DFT results

Within PBEsol, P substituting for C in Si3C [P3m1] (25% P) is found to have a D(E) averaged from about 0.4 eV below to about 0.4 eV above EF of 0.182 states/eV per atom.
Within LDA, Ga3AlN2AsP [Cm] (remark: doubtful) is found to have a D(E) averaged from about 0.4 eV below to about 0.4 eV above EF of 0.088 states/eV per atom.
Nb₂SrBaO₆ [I4/mmm, No. 139] was studied in LDA, where its D(E) averaged from about 0.4 eV below to about 0.4 eV above EF equals 0.234 states/eV per atom.
A substitutional Sb impurity at the S site (SbS) (site 2 of 2) in Pt₃S₂Se₄ [P3m1, No. 156] (1 out of 8) was studied in PBE+D3(BJ) (remark: doubtful: the average over energy may be far from the value at the Fermi level itself, and can even change the other way), where its D(E) averaged from about 0.4 eV below to about 0.4 eV above EF equals 0.243 states/eV per atom.
Within rev-vdW-DF2, Ni4SiGe3 [Pm] is found to have a D(E) averaged from about 0.4 eV below to about 0.4 eV above EF of 0.327 states/eV per atom.
Within LDA, Ti₅C₂N₃ [R3̄m, No. 166] is found to have a D(E) averaged from about 0.4 eV below to about 0.4 eV above EF of 0.325 states/eV per atom.
Within r2SCAN+rVV10, a substitutional I impurity at the Se site (ISe) (next to 3 W) in WTaS₂Se₂ [P3m1, No. 156] (1 out of 8) (remark: doubtful: the cells may differ in a second way, such as a distortion that only some of them made, so their differences needn't come from the stated change) is found to have a D(E) averaged from about 0.4 eV below to about 0.4 eV above EF of 0.353 states/eV per atom.
Within GFN1-xTB (tight binding), a neutral Ge-on-Si antisite (GeSi) (next to 4 Ge) in Si₄CGe₃ [Amm2, No. 38] (supercell of 32 atoms) is found to have a D(E) averaged from about 0.4 eV below to about 0.4 eV above EF of 0.195 states/eV per atom.
A neutral interstitial O atom (Oᵢ) in TiHfSi₄ [F222, No. 22] (supercell of 36 atoms) was studied in PBE, where its D(E) averaged from about 0.4 eV below to about 0.4 eV above EF equals 0.320 states/eV per atom.
Within revPBE, Pb substituting for Al (site 1 of 4) in TaTiAl8 [P2/m] (1 in 32) is found to have a D(E) averaged from about 0.4 eV below to about 0.4 eV above EF of 0.525 states/eV per atom.
Within LDA, a substitutional Sn impurity at the Si site (SnSi) in ThCr2Si2-type Ir₂YSi₂ (1 out of 10) is found to have a D(E) averaged from about 0.4 eV below to about 0.4 eV above EF of 0.326 states/eV per atom.
A substitutional S impurity at the P site (SP) in WC-type MoP (x_S = 5.56%) was studied in PBE, where its D(E) averaged from about 0.4 eV below to about 0.4 eV above EF equals 0.393 states/eV per atom.
Within PBE, a neutral Ge vacancy (next to 1 C) in Ge2SiC [P3m1] (32-atom cell) is found to have a D(E) averaged from about 0.4 eV below to about 0.4 eV above EF of 0.148 states/eV per atom.
A substitutional Cu impurity at the Ni site (CuNi) (next to 4 Co, 4 Mn and 4 Ni) in Ni₃Co₃Mn₂ [P4̄m2, No. 115] (x_Cu = 16.7%) was studied in PW91, where its D(E) averaged from about 0.4 eV below to about 0.4 eV above EF equals 1.301 states/eV per atom, its spin polarization around the Fermi energy equals 5.47 %, its total spin moment per cell equals 20.16 μB and its maximum site-projected spin moment equals 2.944 μB.
Within PBE, a substitutional As impurity at the Sn site (AsSn) (site 1 of 3) in Sn₃CuAu₂ [P3̄m1, No. 164] (1 out of 18) is found to have a D(E) averaged from about 0.4 eV below to about 0.4 eV above EF of 0.338 states/eV per atom.
Within PBE, Zn substituting for Ga in Ti2Ga [P63/mmc] (1 in 12) is found to have a D(E) averaged from about 0.4 eV below to about 0.4 eV above EF of 1.122 states/eV per atom.
TiNbN₂ [P4/mmm, No. 123] was studied in LDA, where its D(E) averaged from about 0.4 eV below to about 0.4 eV above EF equals 0.445 states/eV per atom.
PdRuSi [P-62m] was studied in vdW-DF-C09, where its D(E) averaged from about 0.4 eV below to about 0.4 eV above EF equals 0.811 states/eV per atom, its spin polarization around the Fermi energy equals -0.69 % and its maximum site-projected spin moment equals 0.064 μB.
Ni3PdGeSi3 [Pm] was studied in r²SCAN, where its D(E) averaged from about 0.4 eV below to about 0.4 eV above EF equals 0.275 states/eV per atom.
A neutral Ta-site vacancy (VTa) in WTaSi₄ [C2/m, No. 12] (supercell of 36 atoms) was studied in r²SCAN, where its D(E) averaged from about 0.4 eV below to about 0.4 eV above EF equals 0.273 states/eV per atom.
Within r²SCAN, a neutral Pt-site vacancy (VPt) (site 2 of 2) in Pt₂SrBaSb₆ [C2, No. 5] (supercell of 30 atoms) is found to have a D(E) averaged from about 0.4 eV below to about 0.4 eV above EF of 0.387 states/eV per atom.
A substitutional Ta impurity at the Mo site (TaMo) in MoTiSi [Ima2, No. 46] (x_Ta = 25%) was studied in r2SCAN+rVV10, where its D(E) averaged from about 0.4 eV below to about 0.4 eV above EF equals 0.659 states/eV per atom.
A substitutional Cl impurity at the O site (ClO) (next to 4 Ni) in NiAuO₂ [P4̄m2, No. 115] (x_Cl = 12.5%) was studied in BLYP, where its D(E) averaged from about 0.4 eV below to about 0.4 eV above EF equals 0.665 states/eV per atom.
Within GFN1-xTB (tight binding), a neutral C-site vacancy (VC) (site 1 of 4) in TaSi₃C₄ [P3m1, No. 156] (supercell of 32 atoms) is found to have a D(E) averaged from about 0.4 eV below to about 0.4 eV above EF of 0.247 states/eV per atom.
A substitutional P impurity at the C site (PC) in Ti₂CN [R3̄m, No. 166] (1 out of 7) was studied in vdW-DF-C09, where its D(E) averaged from about 0.4 eV below to about 0.4 eV above EF equals 0.320 states/eV per atom.
TaVB4 [Immm] was studied in revPBE, where its D(E) averaged from about 0.4 eV below to about 0.4 eV above EF equals 0.388 states/eV per atom.
A substitutional Bi impurity at the Ta site (BiTa) in WTaCN [Pmm2, No. 25] (x_Bi = 25%) was studied in LDA, where its D(E) averaged from about 0.4 eV below to about 0.4 eV above EF equals 0.280 states/eV per atom.
Ti₂ZrN₃ [C2/m, No. 12] was studied in r²SCAN, where its D(E) averaged from about 0.4 eV below to about 0.4 eV above EF equals 0.388 states/eV per atom.
In substituting for Sn in AuCuSnBi [P3m1] (1 in 9) was studied in PBE+D3, where its D(E) averaged from about 0.4 eV below to about 0.4 eV above EF equals 0.373 states/eV per atom.
Within PBE, AgCuMg [Imma, No. 74] is found to have a D(E) averaged from about 0.4 eV below to about 0.4 eV above EF of 0.380 states/eV per atom.
Within PBEsol, a substitutional Mn impurity at the Cr site (MnCr) (site 1 of 3) in Al₂Cr₃ZrC₂ [P3m1, No. 156] (1 out of 12) (remark: doubtful) is found to have a D(E) averaged from about 0.4 eV below to about 0.4 eV above EF of 0.685 states/eV per atom, a total spin moment per cell of 5.436 μB and a maximum site-projected spin moment of 1.671 μB.
Within AM05, IrLaSi₃ [I4mm, No. 107] is found to have a D(E) averaged from about 0.4 eV below to about 0.4 eV above EF of 0.318 states/eV per atom.